Compound & Symmetry & Method & Remark & net magnetization [μB per atom] \\
\hline
Ba4Nd2Cu5TaO14 & Pmm2 & r²SCAN & 4f moments left out & 0.0 \\
Li$_3$Mg$_2$FeO$_6$ & C2/m & r2SCAN+U & the magnetic order is undecided & 0.2 \\
LiZnGaSi$_3$S$_3$ & P2/m & r2SCAN+rVV10 & - & 0.0 \\
jadeite (NaAlSi2O6) & C2/c & r²SCAN & - & 0.0 \\
ordered CsCuTe$_{0.5}$S$_{0.5}$ & Pmmn & r²SCAN & - & 0.0 \\
ZnInI$_3$ & Pmma & r2SCAN+rVV10 & - & 0.0 \\
Ba$_4$Cu$_3$ScO$_9$ & Pm$\bar{3}$n & r2SCAN+U & - & 0.0 \\
CuAu5In & P21/m & r²SCAN & - & 0.0 \\
ZrTiGeO$_6$ & P321 & PBEsol & - & 0.0 \\
Ti$_2$Cu$_2$P$_3$ & R$\bar{3}$m & r²SCAN & - & 0.0 \\
RbIn$_9$As$_8$Te$_2$ & P4$_2$/mmc & r2SCAN+rVV10 & - & 0.0 \\
CoNi$_4$Zn$_2$Ga$_2$Ge$_2$ & Immm & r²SCAN & - & 0.0 \\
Zr$_{36}$WAl$_{17}$C$_{18}$ & P$\bar{6}$m2 & PBEsol & - & 0.0 \\
Ag$_8$Ru$_8$O$_{27}$ & P1 & r²SCAN & the magnetic order is undecided & 0.1 \\
Cu$_5$CdSi$_8$O$_{20}$(OH)$_4$ & P1 & r2SCAN+U+rVV10 & the magnetic order is undecided & 0.0 \\
BiAs$_2$P$_7$ & P2$_1$/c & HSE06 & - & 0.0 \\